Simulation summary

Crystal; System; Method; Remark; ε(+1/-1) − E_VBM, a-InGaZn4O7 [eV]; ε(-1/-2) − E_VBM, a-InGaZn4O7 [eV]
interstitial O near the interface of amorphous HfO2 on amorphous InGaZn4O7; 1.6 Å into the amorphous HfO2 from interface 2, bonded to 1 O at charge +2, bonded to 1 Hf + 1 In + 2 Zn at charge -2; HISS; "one site in one model; the defect moves or rebonds away from this site; its depth differs with its charge; the same calculation in HSE06 missed its lab check"; 2.37; 2.43